DFT results

Compound, Case, Theory, Remark, Core-level N 1s binding-energy shift (relative to N bonded to 2 C and Hf in gaseous HfCp(NMe2)3) [eV]
α-cristobalite SiO₂(101) slab with single (Q3) silanols at a coverage of 4.9 nm⁻², "N atom (in C7H12HfNO; bonded to 2 C and Hf) of the adsorbed product of the step O-Hf(C5H5)(NMe2)2* + H2O → O-Hf(C5H5)(NMe2)(OH)* + HNMe2 (earlier: HfCp(NMe2)3 binds at O-H and loses NMe2 as HNMe2), surface concentration Γ = 0.61 nm⁻²", HSE06 ΔSCF on r2SCAN+rVV10 geometries, not checked against measurements; the product may have lower forms, 0.53